Calculated properties

Compound; Space group; Theory; Shear modulus [GPa]; Young's modulus [GPa]; Poisson ratio; Density [g/cm³]; Hydrostatic bulk modulus [GPa]; Universal anisotropy index
SrPd2Sn; R-3m; r2SCAN; 26.6; 69.8; 0.31; 7.24; 55.9; 1.4